Computed values

Q: What does r2SCAN+rVV10 give for an individual Ar atom on a suspended single-layer h-BN membrane with an isolated boron monovacancy (transition-state structure for through-plane transport)?
A: The aperture widening (mean in-plane retreat of the nearest N atoms from the guest) is 0.32 angstrom.

Task: estimate the r2SCAN+rVV10 result for one N2 molecule on free-standing graphene with a six-atom hole (one ring) (at the transition state for passing through) (remark: a lower path may be missing; the gas bonds to the opening on its way, and may stay there; the molecule can also react with the sheet).
Answer: pore widening, taken as the average in-plane shift of the nearest atoms away from the guest 0.01 angstrom, largest sheet-atom displacement 0.11 angstrom, deformation energy E_def of the sheet 0.02 eV, net spin moment 0.00 μ_B, size of the largest atomic magnetic moment antiparallel to the main moment, integrated over its PAW sphere 0.59 μ_B and μ_max (PAW sphere) 0.59 μ_B